DFT results

We ran DFT (PBEsol) on substitutional antimony on the silicon site in SiO2 (P6322, #182) (8.33% Sb) and found that its total magnetic moment per cell is 1 μ_B and its maximum atom-resolved spin moment is 0.150 μ_B.

When the neutral niobium vacancy in NbOI2 (P1, #1) (32-atom cell) is calculated with PBE+D3(BJ), the total magnetic moment per cell is 1 μ_B and the maximum atom-resolved spin moment is 0.186 μ_B.

When Cl substituting for O (site 3 of 3) in Ca3WO6 (P21/c) (4.17% Cl) is calculated with DFT-LDA (remark: doubtful: the run may have ended in a false, metastable or unconverged electronic or spin state), the total magnetic moment per cell is 0.004 μ_B and the maximum atom-resolved spin moment is 0.001 μ_B.

We ran DFT (PBE) on substitutional zirconium on the niobium site in Li2TaNbO6 (R3, #146) (1 in 4) (remark: doubtful) and found that its total magnetic moment per cell is 0.999 μ_B and its maximum atom-resolved spin moment is 0.101 μ_B.

We ran WC on the neutral cadmium vacancy (site 4 of 4) in Cd4Hg2STe5 (P3m1, #156) (36-atom cell) and found that its total magnetic moment per cell is 0.011 μ_B and its maximum atom-resolved spin moment is 0.002 μ_B.

When a neutral Mg vacancy in MgSiO3 (R3c) (40-atom cell) is calculated with DFT (PBEsol), the total magnetic moment per cell is 2 μ_B and the maximum atom-resolved spin moment is 0.204 μ_B.

We ran DFT (PBEsol) on substitutional ruthenium on the iridium site in skutterudite IrSb3 (1 in 8) (remark: doubtful) and found that its total magnetic moment per cell is 0.175 μ_B and its maximum atom-resolved spin moment is 0.057 μ_B.

When a neutral Al interstitial in GaAl5N6 (Cm) (36-atom cell) is calculated with AM05, the total magnetic moment per cell is 1 μ_B and the maximum atom-resolved spin moment is 0.109 μ_B.